Simulation summary

Task: estimate the r2SCAN meta-GGA result for a Ga atom (bonded to 4 O at 1.83 to 1.87 Å) in amorphous In-Ga-Zn oxide (In:Ga:Zn = 2:1:3) (defect-free, quenched sample 2) (remark: such values missed their lab check; a learned potential made the glass).
Answer: ⁷¹Ga NMR quadrupolar coupling parameter C_Q -8.4 MHz and electric-field-gradient (EFG) asymmetry η 0.75

Q: What does r2SCAN+rVV10 give for Si2H6 on θ-TaN(0001) capped by one full layer of NH standing in for the next N layer (coverage 1.12 per nm², intact) (remark: an idealized termination)?
A: The Δφ upon adsorption is 0.08 eV.

Task: estimate the B2GP-PLYP-D3(BJ)//ωB97X-D3(BJ) result for the gas-phase dissociative electron attachment e⁻ + SnH2Et2 → SnHEt2 + H⁻ (remark: not checked against measurements).
Answer: Eth (thermochemical, 0 K) 2.63 eV

Q: What does HSE06 hybrid DFT give for Ba on Ga's site in ZnInGaO4 in R3m (with the pure elements as reservoirs) (remark: not checked against measurements)?
A: The defect formation energy E^f for a mid-gap Fermi level is 3.04 eV, the preferred defect charge q with the electron chemical potential at mid-gap is -1 e, the formation energy at the VBM for charge state 0 is 3.33 eV and the formation energy at the VBM for charge state -1 is 4.56 eV.

Q: What does RPBE//rev-vdW-DF2 give for W17O47 in P2/m, No. 10 (remark: not checked against measurements; its phonons are doubtful; open d shells are described poorly without a U)?
A: The Gibbs free energy of formation at 200 °C from solid W and O2 gas at 1 bar (harmonic approximation) is -1.657 eV per atom, the Gibbs free energy of formation at 300 °C from solid W and O2 gas at 1 bar (harmonic approximation) is -1.591 eV per atom and the Gibbs free energy of formation at 400 °C from solid W and O2 gas at 1 bar (harmonic approximation) is -1.525 eV per atom.

Task: estimate the r2SCAN meta-GGA result for a Zn atom (bonded to 4 O at 1.86 to 2.15 Å) in non-crystalline In–Ga–Zn oxide with [In]:[Ga]:[Zn] = 1:2:1 (defect-free, quenched sample 3) (remark: such values missed their lab check; a learned potential made the glass; the sign means little, as η is near 1).
Answer: ⁶⁷Zn NMR quadrupolar coupling parameter C_Q -40.8 MHz and electric-field-gradient (EFG) asymmetry η 0.97

Q: What does r2SCAN+rVV10 give for polar Pca2₁ ZrO2 containing Y on 6.25% of cation sites together with compensating O-site vacancies on 1.56% of O sites ((111) film at +1% biaxial strain, one quasi-random Zr30Y2O63 cell, uniform polarization reversal with the polar and spacer layers swapping roles) (remark: this method missed its lab check; real films switch at far lower fields)?
A: The intrinsic Ec from the steepest slope of the path (forward) is 6.6 MV/cm and the intrinsic coercive field from the maximum slope of the switching path, backward is 4.8 MV/cm.

Q: What does r2SCAN meta-GGA give for an In atom (with a share of the trapped electrons; neighbours O at 2.10, 2.14, 2.19, 2.21 and 2.32 Å; nearest metal In at 3.00 Å; 2.23 Å from the defect) at an O vacancy (charge 0; the missing O was bonded to 3 In; nearest metals In at 1.8 Å, In at 2.2 Å, In at 2.3 Å, In at 2.8 Å and Ga at 3.8 Å) in a-InGaO (In:Ga = 3:1) (remark: not checked against measurements; a learned potential made the glass; with the core hole its sign may differ)?
A: The In 1s binding energy shift in the initial-state approximation, relative to the In mean in the pristine film is 0.27 eV and the initial-state In 1s core-level binding energy shift relative to the same atom in the defect-free structure is 0.40 eV.

Q: What does transition-state theory on r2SCAN+rVV10 give for the reaction Ru(tmm)(CO)3 → Ru(tmm)(CO)2* + CO (Ru(tmm)(CO)3 = tricarbonyl(trimethylenemethane)ruthenium) on a-WO3 with 4.1 OH/nm² (W native oxide model) (1.46 nm² cell, gas at 10 Pa) (remark: this method missed its lab check on sticking probabilities; one patch of a glass that a learned potential made; with estimated vibrations)?
A: The log₁₀ of the net reaction rate per surface site (s⁻¹) at 150 °C, side reactions ignored is -12.1, the log₁₀ of the net reaction rate per surface site (s⁻¹) at 250 °C, side reactions ignored is -10.0, the log₁₀ of the net reaction rate per surface site (s⁻¹) at 350 °C, side reactions ignored is -8.4 and the log₁₀ of the net reaction rate per surface site (s⁻¹) at 450 °C, side reactions ignored is -7.3.

Task: estimate the HSE06 hybrid DFT result for W on Al's site in a stack of amorphous Al2O3 between W(110) electrodes with 6.2 more O per nm² (2.4 Å from the electrode's outer plane at interface 1, at a site bonded to 4 O, 8.8×10¹³ per cm²) (remark: one site in one model; includes another atom's leaving its site; another form of the defect shifts it differently; only its sign was checked against measurements).
Answer: electron barrier shift (positive for an increase in effective work function) 0.86 eV

Task: estimate the HSE06-D3(BJ)//r2SCAN+rVV10 result for the reaction [C2H3O2]* + RuCp2 → C5H5* + [C2H3O2]Ru(C5H5) (RuCp2 = bis(cyclopentadienyl)ruthenium) at a full inhibitor layer of acetic acid (bound by AcOH + OH* → C2H3O2* + H2O; 3.4 per nm²) on amorphous SiO2 with 4.1×10¹⁴ OH/cm² (1.45 nm² cell) (remark: not checked against measurements; from a constrained structure, not a true saddle; one patch of a glass that a learned potential made; the slab has a lower form).
Answer: TS energy relative to separated reactants 3.49 eV and energy barrier with respect to the adsorbed state 4.19 eV

Task: estimate the HSE06 hybrid DFT result for Pca2₁ Hf0.5Zr0.5O2:N (3.12% anion-site substitution, 1.56% of O sites vacant for charge compensation) (stress-free, one quasi-random Hf16Zr16O61N2 cell).
Answer: ⟨ε^S⟩, static relative permittivity 22.4, clamped static relative permittivity along a (long axis) 19.8, ε22^S (static) 23.6 and static dielectric constant parallel to the polarization axis c at constant strain 24.0